DFT results

crystal & space group & method & remark & result \\
\hline
TiSi$_{3}$C$_{4}$ & No. 38 & mBEEF & doubtful & directionally averaged hole effective mass (harmonic mean) 1.400 m_0 \\
Mg$_{2}$Cd$_{3}$Se$_{3}$S$_{2}$ & No. 8 & SCAN+rVV10 & - & directionally averaged hole effective mass (harmonic mean) 0.443 m_0 \\
Cs$_{5}$AuS$_{2}$Se & No. 123 & PBEsol & - & directionally averaged hole effective mass (harmonic mean) 1.236 m_0; maximum phonon frequency at Γ (simulation cell) 370.8 1/cm \\
Ag$_{2}$Al$_{2}$SSe$_{3}$ & No. 5 & PBEsol & - & directionally averaged hole effective mass (harmonic mean) 0.419 m_0; isotropic shear modulus μ (Hill approximation) 17.45 GPa; polycrystalline Young's modulus (Hill) 46.70 GPa; Poisson's ratio (Hill) 0.338; v$_{L}$ (polycrystal) 3.836 km s⁻¹ \\
In5P3S3 & Pmm2 & r2SCAN & doubtful & directionally averaged hole effective mass (harmonic mean) 1.348 m_0 \\
ordered Al$_{2}$Se$_{0.5}$S$_{2.5}$ & No. 8 & rVV10 & doubtful & directionally averaged hole effective mass (harmonic mean) 0.541 m_0 \\
K$_{2}$ZnPbO$_{4}$ (potassium zinc lead oxide) & No. 10 & EV93 & - & directionally averaged hole effective mass (harmonic mean) 1.546 m_0 \\
ordered AlP$_{0.8}$As$_{0.2}$ & No. 44 & r2SCAN & - & directionally averaged hole effective mass (harmonic mean) 0.449 m_0 \\
Mg6TiO8 & Fm-3m & LDA & - & directionally averaged hole effective mass (harmonic mean) 1.906 m_0; isotropic shear modulus μ (Hill approximation) 110.5 GPa; polycrystalline Young's modulus (Hill) 267.0 GPa; stiffness matrix element C11 273.7 GPa; stiffness matrix element C12 92.17 GPa \\
GaAl$_{2}$BAs$_{4}$ & No. 156 & PBEsol & doubtful: the gap is so narrow that the bands may be inverted & directionally averaged hole effective mass (harmonic mean) 0.164 m_0 \\
Pb$_{3}$S$_{2}$Se & No. 15 & HSE06 & doubtful & directionally averaged hole effective mass (harmonic mean) 0.142 m_0 \\
LiNa$_{2}$CuO$_{2}$ (lithium sodium copper oxide) & No. 139 & TASK & doubtful & directionally averaged hole effective mass (harmonic mean) 3.203 m_0 \\